First-principles data

initially bare TiN(100), then modified (N replaced by 3 F: 1.4 per nm²), recoil ejection of TiF from the surface, kick along the outward normal to the group TiF as a whole, which has 4 Ti-N and 1 Ti-F bonds to the surface and whose Ti lies 1.79 Å below the highest atom, 0.71 nm² cell at 0 K, one trajectory after a recoil of 8.397 eV by r2SCAN molecular dynamics -> rise of the TiF (at 10.41 fs) 0.50 Å, rise of the TiF (at 22.28 fs) 1.04 Å, rise of the TiF (at 35.51 fs) 1.55 Å, rise of the TiF (at 50.51 fs) 2.02 Å, rise of the TiF (at 70.16 fs) 2.53 Å, rise of the TiF (at 92.61 fs) 3.00 Å